Simulation summary

Crystal, Case, Method, Remark, "Adsorption energy with surface reaction, referenced to the gas-phase molecule (exothermic negative) [eV]"
MoF6 adsorbed on amorphous SiO2 with 2.1 OSiMe3 and 2.1 OH per nm², "coverage 0.69 per nm², reacted: split into MoCH3F5 (with CH3 from the surface, unbound) and F (on Si), 1 Mo-F bond opened", r2SCAN+rVV10, "not checked against measurements; one small patch, and a learned potential made the glass; the surface is metastable, as it has a lower form; other products may be lower", -1.00
H2S adsorbate on bixbyite Y2O3(111) bearing 9.3 F per nm² from fluorination, "coverage 0.52 per nm², reacted: split into SH (on Y) and H (on O), 1 S-H bond opened", r2SCAN+rVV10, not checked against measurements; one of several forms of this termination; other products may be lower, -0.91